Calculated properties

TiO2:Al (rutile, 2 Al_Ti + 1 V_O in 16 f.u.), lowest arrangement found, (001) film at -2% biaxial strain, space group Fmm2 / DD-PBE0 on r²SCAN+rVV10 geometries (remark: not checked against measurements; the rutile cell can't hold a distortion that may lower it) / calculated band gap 3.33 eV
a-In–Ga–Zn–O with cation ratio In:Ga:Zn = 4:2:3, O atom (bonded to 1 In, 1 Ga and 1 Zn; 3.28 Å from the defect) at an O vacancy holding one H (charge -1; as H on metal; the missing O was bonded to 2 In and 1 Zn; nearest metals In at 1.7 Å, In at 2.1 Å, Zn at 2.1 Å, In at 3.4 Å and In at 3.5 Å) / r²SCAN (remark: not checked against measurements; a learned potential made the glass; metals trap two of the electrons, and in HSE06 such forms are almost never as stable as charge +1; without the cell's charged background, about 0.2 eV higher per unit of positive charge; with the core hole its sign may differ) / initial-state chemical shift of the O 1s binding energy from its mean in the defect-free film -0.19 eV / O 1s binding energy shift without final-state effects, relative to the same atom in the absence of the defect 0.07 eV
cubic gallium arsenide, point defect Nb(Ga) / HSE06 / shortest Nb–As separation, defect charge +1 2.51 Å / Nb displacement from the ideal lattice site, charge state +1 0.12 Å / shortest Nb–As separation, defect charge 0 2.52 Å / Nb displacement from the ideal lattice site, charge state 0 0.08 Å
hydroxylated m-ZrO2(-111) surface (4.5 bridging OH/nm²), reaction butanal → butanal* (bound by its C and its O), 1.33 nm² cell / HSE06-D3(BJ)//r²SCAN+rVV10 (remark: r2SCAN+rVV10 missed its lab check on barriers) / ΔETS (vs. separated reactants) -1.10 eV
tetragonal (P42/nmc) Hf0.5Zr0.5O2 with Mg on 3.12% of the cation sites and compensating vacancies on 1.56% of the O sites, clamped to the polar phase's (111) plane at +2% biaxial strain, in its own lowest orientation, one quasi-random Zr16Hf15MgO63 cell / PBEsol (remark: not checked against measurements; the tetragonal cell is distorted, and is tetragonal only on average) / average high-frequency dielectric constant ε∞ 5.23
transition-state structure for vapor-phase formation of Mo(CH3)F5 and SiF(OSiH3)3 from MoF6 and Si(CH3)(OSiH3)3, singlet path; second reactant: a molecular model of a methyl; surface modeled: a low-k organosilicate / ωB97X-D3(BJ) / bond-forming Si···F distance 2.00 Å / Mayer bond order of the forming Si-F bond 0.36
NH2/H-terminated AlN(10-10) (one NH2 per surface Al, one H per surface N), reaction N-AlMeCl* + NH2 → N-AlCl(CH2)* + NH3 (hydrogen abstraction by a radical; following N-H* + AlMe2Cl → N-AlMeCl* + CH4; the grafted Al is bonded to one N and one NH2 of the surface), 0.93 nm² cell / transition-state theory on RPBE//r²SCAN+rVV10 (remark: not checked against measurements) / log10 of the number of barrier crossings per second per free site from the gas at 1 Torr and 100 °C 1.1 / log10 of the number of barrier crossings per second per free site from the gas at 1 Torr and 200 °C 1.4 / log10 of the number of barrier crossings per second per free site from the gas at 1 Torr and 300 °C 1.7 / log10 of the number of barrier crossings per second per free site from the gas at 1 Torr and 400 °C 1.9
RhAl (rhodium aluminide) in Pm-3m, point defect C(i), under 1 bar each of CH4 and H2, if no compound forms / r²SCAN (remark: not checked against measurements) / base-10 logarithm of the solid solubility of carbon at 100 °C in atoms per matrix atom -68.2 / base-10 logarithm of the solid solubility of carbon at 400 °C in atoms per matrix atom -35.5 / base-10 logarithm of the solid solubility of carbon at 800 °C in atoms per matrix atom -20.0
an adlayer of CH3C on Mo(321), 1.11 nm² cell / RPBE//rev-vdW-DF2 / average formation energy per adsorbed species at 9.9 per square nanometre, relative to CH4 and H2 in the gas phase 2.25 eV / average formation energy per adsorbed species at 10.8 per square nanometre, relative to CH4 and H2 in the gas phase 2.46 eV
free-standing (-111) slab of monoclinic (P21/c) Hf0.5Zr0.5O2 with 6 cation layers, Hf and Zr in alternate planes, bare, doped with 1 Ge for Hf per 44 Å² cell, dopants in the middle layers / PBEsol on r²SCAN+rVV10 geometries (remark: not checked against measurements) / solution energy E_sol of Ge from rutile-type GeO2, with release of monoclinic HfO2 1.026 eV per Ge / magnitude of the change in the vacuum-level step ΔE_vac due to doping 0.02 eV
carbon adatom layer on the silicon-terminated (112) surface of the tetragonal polymorph of MoSi2, 1.24 nm² cell / rev-vdW-DF2 (remark: not checked against measurements) / average formation energy per adsorbed species at 0.8 per square nanometre, relative to CH4 and H2 in the gas phase 2.27 eV
amorphous indium zinc oxide (In:Zn = 1:2 in atomic ratio) with interstitial hydrogen, charge -1, with H bonded to Zn at 1.65 Å, In at 1.86 Å, and 2.59 Å from the nearest O / r²SCAN (remark: a learned potential made the glass; this method's wavenumbers just missed their lab check) / highest harmonic vibrational frequency of H 1562 cm^-1 / q_Bader(H) -0.42 e
4H-silicon carbide, point defect Au(i), in its lowest form at each charge / DD-r²SCAN (remark: not checked against measurements) / lowest eigenvalue of the elastic dipole tensor in charge state +1, with the Fermi level at the VBM (positive for lattice expansion) 23.3 eV / P2 (principal elastic dipole components ordered P1 ≤ P2 ≤ P3, positive = expansive), q = +1, EF = E_VBM 27.0 eV / maximum principal elastic dipole, charge +1, EF − E_VBM = 0 (positive for expansion) 27.4 eV
gaseous Zr(iPr)(OMe)3, name: isopropyltrimethoxozirconium / ωB97M-V//ωB97X-D3(BJ) / C 2p character of the orbital vacated on vertical ionization 58 % / Zr 4d character of the orbital vacated on vertical ionization 15 % / H 1s character of the orbital vacated on vertical ionization 15 % / RMS radius of the orbital vacated by vertical ionization 1.7 Å
dimerized Si(100)-(2×1) surface saturated with one Cl atom per dimer atom, reaction Cl* + aniline → NHPh* + HCl, 1.18 nm² cell, gas at 10 Pa / transition-state theory on optB88-vdW//r²SCAN+rVV10 (remark: r2SCAN+rVV10 missed its lab check on sticking probabilities; the saddle may be that of another motion) / Arrhenius activation energy referenced to the adsorbed state at 250 °C 0.74 eV / log10(k/s⁻¹) from the adsorbed state at 250 °C 3.8 / log10 of the backward rate constant (s⁻¹) at 250 °C 6.9 / base-10 logarithm of the reactive sticking coefficient, 250 °C -8.7
Al3Sc in Pm-3m, Fe on Al's site at the antiphase boundary on (111), with a shift of 1/2[1-10] / r²SCAN (remark: not checked against measurements) / ΔE_seg (site adjacent to the fault plane, nearest position, negative = segregation favored) 0.255 eV / segregation energy at the lowest-energy site near the fault (negative = bound) -0.203 eV / change in fault energy per 1% of sites, estimated for a dilute random solid solution 7.9 mJ/m²
vanadium–gold neutral-atom pair in isolation, lowest electronic state found, relative to the separate atoms / scalar-relativistic LDA (remark: not checked against measurements) / E_int at R = 1.3 Å 36.23 eV / E_int at R = 1.4 Å 22.07 eV / E_int at R = 1.5 Å 12.91 eV / E_int at R = 1.6 Å 6.926 eV / E_int at R = 1.8 Å 0.478 eV / E_int at R = 2 Å -2.189 eV
tetragonal (P4mm) BaTiO3(001) sandwiched between RuO2-terminated SrRuO3(001) electrodes under short-circuit conditions, 17 cation planes thick, ending in BaO, cubic perovskite SrRuO3 strained to fit the film, abrupt single-domain model, with Ca in place of all the outermost cations at its top interface, polarized away from the top interface, at the interface that the polarization points toward / r²SCAN+rVV10 (remark: not checked against measurements) / areal density of Ba(film)–Ru(electrode) contacts 25.4 per nm² / smallest interatomic separation between film-side Ba and electrode-side Ru 3.42 Å / mean contact distance between the film's barium and the electrode's ruthenium atoms 3.42 Å / areal density of Ba(film)–Sr(electrode) contacts 6.4 per nm² / smallest interatomic separation between film-side Ba and electrode-side Sr 3.93 Å / mean contact distance between the film's barium and the electrode's strontium atoms 3.93 Å
Ru(0001), with a quarter layer of O in hcp hollows (2×2), surface Ru atom (bonded to 9 Ru, and to O and C of the adsorbate; 1.2 Å below the adsorbate-free surface's top heavy atom; one of 2 alike) beside reacted RuCpEt(CO)2 (split into C7H5O2Ru (on Ru) and C2H5 (on Ru)), coverage 0.99 per nm² / r²SCAN on r²SCAN+rVV10 geometries (remark: other products may be lower) / ground-state Bader charge of Ru 0.19 e / atoms-in-molecules (AIM) charge on Ru with the core vacancy present and its charge counted -0.12 e / full span of initial-state Ru 3d5/2 XPS shifts within the set of like atoms (highest − lowest) 0.06 eV
wurtzite AlN with Y on 16.7% of the cation sites, with the dopants filling adjacent basal planes in turn, stress-free, Al40Y8N48 cell / r²SCAN+rVV10 / effective CN of Al 4.0 / mean Al bond length 1.915 Å / effective CN of Y 3.9 / mean Y bond length 2.148 Å / effective CN of N 3.8 / mean N bond length 1.934 Å
a-In–Ga–Zn–O with cation ratio In:Ga:Zn = 1:2:1, H atom (neighbours Ga at 1.60 Å (which has 4 O); nearest O at 2.57 and 2.58 Å) at interstitial H (charge -1; as H on metal; nearest metals Ga at 1.6 Å, Ga at 2.4 Å, Ga at 2.7 Å, Ga at 2.8 Å and Zn at 3.4 Å) / r²SCAN (remark: such values missed their lab check, which had only other elements; a learned potential made the glass; usually not the lowest form at this charge) / nuclear quadrupole coupling constant C_Q of ²H 0.064 MHz / quadrupolar asymmetry 0.11
cleavage of the Si–O bond by aqueous HF2⁻ in the SiF3-OSi(OH)2F cluster model of SiO2, 3 further explicit waters, etchant at 1 mol/L, associative path / PBE0-D3(BJ)/SMD//B3LYP-D4 (remark: this method missed its lab check; in ωB97M-V/SMD it lies below a neighboring minimum, so is no barrier from that side) / G(TS3, H transfer) − G(isolated reactants) at 25 °C -40.5 kJ mol⁻¹
gaseous GaMe2(NHMe), name: dimethyl(methylamido)gallium / r²SCAN-D4//ωB97X-D3(BJ) (remark: this method's mean absolute error is over its lab check's limit) / ionization energy without geometry relaxation 8.25 eV
m-hafnium oxide, Ti(Hf)–V(O) complex, charge -2, spin 1, on the O site with 4 Hf at a mean 2.20 Å, about C1 symmetry, nucleus: Hf with 7 O at 2.07 to 2.26 Å, 3.39 Å from the atom with the most spin / HSE06 (remark: hardly checked against measurements for such a metal; the isotropic part lacks core polarization) / ¹⁷⁷Hf principal hyperfine coupling constant (smallest in magnitude) 3.36 MHz / ¹⁷⁷Hf HFC principal value Aii (second largest in magnitude) 3.60 MHz / ¹⁷⁷Hf principal hyperfine coupling constant (largest in magnitude) 3.83 MHz
hydrolytic cleavage of the gallium–oxygen bond of the Ga2O3 model compound Ga(OH)2(H2O)-OGa(OH)2(H2O) by H2O in an aqueous medium, 3 further explicit waters, in pure water, hydrolysis / r²SCAN-D4/SMD//B3LYP-D4 (remark: this method missed its lab check; includes the metal's uptake of water; the metal may hold too few waters; forms with a further bridge, which can be much lower, were left out) / complexation free energy at 25 °C (reactant complex minus separated reactants) -17.0 kJ mol⁻¹ / activation free energy ΔG‡ for breaking the Ga-O bond at 25 °C (referenced to infinitely separated reactants) 14.0 kJ mol⁻¹ / Gibbs free energy change from the separated reactants to the product complex at 25 °C -10.5 kJ mol⁻¹
silicon-rich amorphous SiN:H containing 13 at.% hydrogen (modeled as Si52N56H16), reaction Si-H + HF → Si-F + H2 of one molecule with one Si-H bond, at one 1.49 Å bond picked for a low product, with the attacked Si bonded to 1 H and 3 N, and the leaving H to 1 Si / rev-vdW-DF2 on r²SCAN+rVV10 geometries (remark: barely checked against measurements; the glass is a bond-switching model; probably about 0.2 eV too low, to judge by coupled cluster on molecules) / ETS (vs. free gas + empty glass) 1.03 eV / energy barrier relative to the most stable pre-reaction complex at the bond 1.14 eV
sapphire (alumina), point defect As(Al), charge +1, spin 1/2, about C3 symmetry, nucleus: Al with 6 O at 1.85 to 1.97 Å, 3.54 Å from the atom with the most spin, mean of 3 alike / DD-PBE0 on HSE06 geometries (remark: this charge is never the stable one) / site spin magnetisation (Voronoi-cell integration) 0.002 electrons
gas-phase ion-pair formation e⁻ + SiMe2(vinyl) → SiMe(vinyl)⁺ + CH3⁻ + e⁻ / B2GP-PLYP-D3(BJ)//ωB97X-D3(BJ) (remark: not checked against measurements) / minimum energy thermochemically required for the reaction at 0 K 10.24 eV
gaseous SnCl3(OtBu)⁺, doublet, cation of: (tert-butoxo)trichlorotin / ωB97X-D3(BJ) (remark: the ion is at best metastable) / maximum Hirshfeld atomic spin population for Cl 0.01 / Hirshfeld α − β electron population of the tBuO ligand 0.98
interstitial hydrogen near the interface between amorphous ZrO2 and the underlying amorphous Al2O3, 5.8 Å into the amorphous ZrO2 from interface 2, bonded to 1 O at charge +1, bonded to 2 Zr at charge -1 / r²SCAN (remark: one site in one model; the glass itself may hold the carrier; the same calculation in HSE06 missed its lab check) / thermodynamic transition level ε(+1/-1) relative to the valence band maximum of amorphous ZrO2 3.15 eV
gas-phase reaction GeH3Cl → GeH2Cl + H / ωB97M-V//PBE0-D3(BJ) / ΔH_diss(298 K) of the bond 343.5 kJ mol⁻¹ / G(products) − G(reactants) at 298 K and 1 bar 306 kJ mol⁻¹ / G(products) − G(reactants) at 500 K and 1 bar 280 kJ mol⁻¹ / G(products) − G(reactants) at 700 K and 1 bar 253 kJ mol⁻¹
a-In–Ga–Zn–O with cation ratio In:Ga:Zn = 3:1:1, H atom (neighbours In at 1.77 Å (which has 4 O), Ga at 2.02 Å (4 O); nearest O at 2.36 and 2.60 Å) at an O vacancy holding two H (charge +1; as two H on metals; the missing O was bonded to 1 In and 3 Zn; nearest metals Zn at 2.0 Å, Zn at 2.1 Å, In at 2.2 Å, Zn at 2.8 Å and Zn at 3.3 Å) / LAK on r²SCAN geometries (remark: a learned potential made the glass; the structure isn't a minimum in HSE06; this form is never the stable one in HSE06) / ¹H isotropic hyperfine coupling constant 132 MHz / principal ¹H hyperfine coupling constant of least magnitude 130 MHz / middle eigenvalue of the ¹H hyperfine matrix (ordered by magnitude) 132 MHz / largest-magnitude principal value of the ¹H hyperfine tensor 134 MHz